1. SrHf(BO3)2 in R-3c, no. 167, (10-14) surface plane: HSE06, as a correction to r2SCAN+rVV10 ionisation energy by HSE06 8.64 eV, electron affinity by HSE06 1.46 eV
2. Cs3Al2SbTe3 in C2, (100) surface: HSE06, as a correction to r2SCAN+rVV10 (remark: about 1.1 eV more on a face of like energy) ionisation energy by HSE06 2.32 eV, electron affinity by HSE06 at the most stable face 0.17 eV
3. Cs3Tb2Te2BrCl4 in Pmmn, no. 59, (010) surface plane, against: Si: HSE06, as a correction to r2SCAN+rVV10 (remark: 4f levels left out) ionisation energy by HSE06 5.07 eV, electron affinity by HSE06 2.39 eV
4. Ba2CuScO3Te in P4/nmm, no. 129, (001) surface plane: HSE06, as a correction to r2SCAN+rVV10 ionisation energy by HSE06 2.47 eV, electron affinity by HSE06 at the most stable face 0.33 eV
5. AlN in Fm-3m, (100) surface, atoms: as cut, against: Si: HSE06, as a correction to r2SCAN+rVV10 ionisation energy by HSE06 4.62 eV, electron affinity by HSE06 -1.54 eV; vs experimental value: AlN (P63mc): ionisation energy 9.5 eV (air-exposed epitaxial film, unchanged after sputter and anneal, synchrotron ARUPS); AlN (phase not stated): electron affinity 1.9 eV (clean surface, approximate)
6. K7AsS2 in Cmcm, (131) surface: HSE06, as a correction to r2SCAN+rVV10 ionisation energy by HSE06 2.02 eV, electron affinity by HSE06 at the most stable face 0.51 eV
7. Na2BaBi3TcO13 in P-3, no. 147, (0001) surface plane: HSE06, as a correction to r2SCAN+rVV10 ionisation energy by HSE06 10.08 eV, electron affinity by HSE06 at the most stable face 7.40 eV
8. In3AsSe6 in P-1, no. 2, (010) surface plane: HSE06, as a correction to r2SCAN+rVV10 ionisation energy by HSE06 5.44 eV, electron affinity by HSE06 at the most stable face 4.45 eV
9. AlP in Pbca, no. 61, (001) surface plane, against: water: HSE06, as a correction to r2SCAN+rVV10 (remark: about 0.3 eV less on a face of like energy) ionisation energy by HSE06 6.32 eV, electron affinity by HSE06 3.59 eV
10. berlinite (AlPO4) in P3121, (01-12) surface: HSE06, as a correction to r2SCAN+rVV10 ionisation energy by HSE06 9.13 eV, electron affinity by HSE06 1.30 eV
11. Gd2O2(SO4) in C2/c, no. 15, (310) surface plane, against: SiC: HSE06, as a correction to r2SCAN ionisation energy by HSE06 7.88 eV, electron affinity by HSE06 0.94 eV
12. Ag4SCl2 in Fd-3m, no. 227, (100) surface plane: HSE06, as a correction to r2SCAN+rVV10 (remark: the crystal distorts in a learned potential) ionisation energy by HSE06 6.86 eV, electron affinity by HSE06 at the most stable face 5.03 eV